compound, space group, case, functional, remark, result
interstitial N in the Ru(10-11) subsurface, -, "7 N adatoms per cell (10.6 nm⁻²), the most weakly bound one moved to its preferred site between 2.15 and 4.3 Å deep while the rest remain adsorbed", BEEF-vdW on rescaled rev-vdW-DF2 geometries, "the same calculation in rev-vdW-DF2 missed its lab check on pure metals; reference state: metastable, as a structure with two adatoms bonded lies lower", energy relative to N on the surface 0.89 eV
AlCl3* decomposition to AlCl2* + Cl* over Al/Ir-terminated IrAl(110) with 15.6 atoms/nm² of predeposited iridium, -, 1.02 nm² surface supercell, harmonic transition-state theory on rev-vdW-DF2, "this method missed its lab check on clean surfaces' barriers; may be too fast, as any rise to the separated fragments isn't counted", log10 of the reaction probability per collision from the gas (300 °C) 0.0
a-InGaZnO (In:Ga:Zn = 3:1:2), -, "Ga atom (bonded to 5 O; 3.23 Å from the defect) at an O vacancy with one H 3.6 Å away (charge -1; as H on metal; the missing O was bonded to 3 In and 1 Ga; the metals nearest to the vacant site are Zn at 1.5 Å, Ga at 1.6 Å, In at 2.5 Å, Zn at 2.8 Å and Zn at 3.5 Å)", r²SCAN, "not checked against measurements; a learned potential made the glass; it may ionize in a larger cell; metals trap two of the electrons, and in HSE06 such forms are almost never as stable as charge +1; without the cell's charged background, about 0.2 eV higher per unit of positive charge; with the core hole its sign may differ", initial-state Ga 1s binding-energy shift (relative to its element's mean in the defect-free film) -0.08 eV; initial-state Ga 1s binding-energy shift (relative to the same atom without the defect) -0.04 eV
cubic O3Y2, "Ia-3, No. 206", "complex of a Ge substitutional on Y and the Y vacancy, charge -1, spin 1/2, on the Y site with 6 O at a mean 2.28 Å and the Y site with 6 O at a mean 2.28 Å, about C1 symmetry, nucleus: O with 1 Ge at 1.81 Å and 3 Y at 2.42 to 2.50 Å, 2.89 Å from the atom with the most spin", r²SCAN on HSE06 geometries, this charge is never the stable one; in a test radical the isotropic part was over 25% off the all-electron value, isotropic ¹⁷O hyperfine coupling a -2.66 MHz; axial ¹⁷O hyperfine coupling b (A∥ = a + 2b) -4.21 MHz
alpha-Al2O3, "R-3c, No. 167", "C substitutional on Al, q = -1, n_def = 1 × 10²⁰ cm⁻³, no scattering by free carriers", PBEsol (partly with r²SCAN force constants) + T-matrix and Boltzmann transport, the same calculation in r2SCAN missed its lab check on dopants that give free carriers; the defect's scattering is probably a little low, mean phonon-defect scattering rate (2 THz) 0.96 ns⁻¹; mean phonon-defect scattering rate (3 THz) 5.2 ns⁻¹; mean phonon-defect scattering rate (4 THz) 21 ns⁻¹; mean phonon-defect scattering rate (6 THz) 180 ns⁻¹; mean phonon-defect scattering rate (8 THz) 160 ns⁻¹; mean phonon-defect scattering rate (12 THz) 190 ns⁻¹
ScF3(100) at its fivefold site, -, "reaction Sc(acnac)2* + F* → Sc vacancy + ScF(acnac)2(g) (acnac = 4-iminopent-2-en-2-olate) at a top Sc atom (originally bonded to 5 F), surface unit cell of 1.62 nm²", RPBE//r²SCAN+rVV10, not checked against measurements; a state may be metastable; includes a rearrangement of the surface; the vacancy's form may be peculiar to r2SCAN+rVV10, desorption energy of the etch product 1.87 eV
the reaction Al(CH3CH(CH2)CH3)2(Me-amd)* → Al(CH3CH(CH2)CH3)2* + Me-amd* on Al/Cu-terminated θ-CuAl2(101), -, "Me-amd: N,N'-dimethylacetamidinate", rev-vdW-DF2, this method missed its lab check, activation barrier from the adsorbed reactant 0.27 eV; energy of the transition state relative to the gas-phase reactant -1.31 eV
"zinc-blende-type AlN alloyed with Be and Sn at cation fractions of 4.17% and 4.17%, respectively", -, "zero external stress, random alloy modelled by one Al44Be2Sn2N48 SQS", r²SCAN+rVV10, -, volume per cation site 20.94 Å³
ring-opening reaction of cyclo[CCCH2CH2CH(O)CCHCH]* to adsorbed CHCHCCH(O)CH2CH2CC over Ir(100), -, -, harmonic transition-state theory on r²SCAN+rVV10//rev-vdW-DF2, the same calculation in rev-vdW-DF2 missed its lab check on barriers, log10 of the forward rate constant in s⁻¹ (200 °C) 4.8; log10 of the forward rate constant in s⁻¹ (300 °C) 6.3; log10 of the forward rate constant in s⁻¹ (400 °C) 7.4; log10 of the backward rate constant in s⁻¹ (300 °C) -3.1
monoclinic HfO2, P21/c, "Si on Hf's site next to W on Hf's site, net spin 1 μB at charge +3 and 0 μB at charge +2", HSE, the same atoms are lower as another defect; the host itself traps this carrier about as well, transition level above valence band (+3/+2) 0.23 eV; transition level below conduction band (+3/+2) 5.49 eV
zinc-blende GaP, "F-43m, No. 216", "complex of a Zn substitutional on Ga and a Zn substitutional on Ga, charge -1, spin 1/2, about C2v symmetry, nucleus: P with 4 Ga at 2.35 to 2.37 Å, 3.84 Å from the atom with the most spin, mean of 4 alike", HSE, probably depends on the cell's size; the isotropic part lacks core polarization, isotropic ³¹P hyperfine coupling a 5.06 MHz; axial ³¹P hyperfine coupling b (A∥ = a + 2b) 8.21 MHz
sublimation Sn3(Me)6S3(s) → Sn3(Me)6S3(g), -, molecular P43212 phase with a 4-formula-unit primitive cell, r²SCAN+rVV10//rev-vdW-DF2, the same calculation in rev-vdW-DF2 missed its lab check on differences between like compounds, sublimation enthalpy at 298 K 117.4 kJ/mol
bare (111)-oriented copper surface, -, "C atom (in C6H5CoO; bonded to H, 2 C and Co; one of 5 alike) of the adsorbed product of the step CoCp(CO)2 → Co(C5H5)(CO)* + CO*, coverage = 1.14/nm2", PBEsol ΔSCF on r²SCAN+rVV10 geometries, "its lab check passed, but had no case like this; not fully relaxed in its magnetic state; the product may have lower forms", "core-level C 1s binding energy (from the Fermi level, calibrated to one measured line) 284.36 eV"
La_i in amorphous Na2Si2O5, -, "charge +1, Fermi level at the gap centre, ⟨lowest-energy site⟩ averaged over the simulation cells", r²SCAN+rVV10 on r²SCAN geometries, not checked against measurements; a learned potential made the glass, solution energy (against bulk La) -2.99 eV; solution energy (against a free La atom) -7.20 eV
SiHI2 adsorbate on a tetragonal MoSi2(112) slab with Si termination and a pre-existing Br adlayer of 6.5 atoms nm⁻², -, 1.24 nm² surface supercell, rev-vdW-DF2, "the surface itself rearranges; the layer rearranges into a higher form than its reference, and a lower one may exist; the layer has a lower arrangement that the search missed", net Bader charge on the adsorbate -0.04 e; work function change on adsorption -0.19 eV; highest harmonic wavenumber of the adsorbate 2134 cm-1
monoclinic ZrO2, P21/c, "Cl on O's site next to interstitial F, charge +1, spin 1/2, on the O site with 3 Zr at a mean 2.09 Å, about C1 symmetry, nucleus: Cl with 1 O at 2.21 Å, 4 Zr at 2.47 to 2.92 Å and 1 F at 2.49 Å, part of the defect, 2.21 Å from the atom with the most spin", DD-PBE0 on HSE06 geometries, this charge is never the stable one; the isotropic part lacks core polarization, isotropic ³⁵Cl hyperfine coupling a 85.8 MHz; axial ³⁵Cl hyperfine coupling b (A∥ = a + 2b) 49.9 MHz